## bcc Mo Σ3 (111)[11̄0] symmetric tilt grain boundary containing H solute, area per solute atom of 0.69 nm²
DFT-r2SCAN results
remark: not checked against measurements
free-surface segregation energy from an interstitial site in bulk Mo (negative if bound) (solute left where the cleavage finds it): -1.24 eV